Computed values

DFT (PBEsol) gives Lu4Te3S2O2 [C2] a hole effective mass (harmonic mean over directions) of 0.235 mₑ.